First-principles data

Compound & Case & Method & Remark & Core-level Cu 2p3/2 binding-energy shift (relative to the substrate's own line) [eV] & Initial-state part of the Cu 2p3/2 shift (relative to the substrate's own line) [eV] & Final-state (screening) part of the Cu 2p3/2 shift (relative to the substrate's own line) [eV] \\
\hline
pristine Cu2O(111) & surface Cu atom (bonded to O, and to N of the adsorbate; 0.6 Å below the adsorbate-free surface's top heavy atom) beside intact adsorbed aniline, coverage 0.81 per nm² & r2SCAN ΔSCF on r2SCAN+rVV10 geometries & its lab check passed, but had no case like this; another termination may be more stable; the surface is metastable, as it has a lower form; includes a rearrangement of the slab; less sure for a transition metal in a compound & 0.46 & 0.01 & 0.45 \\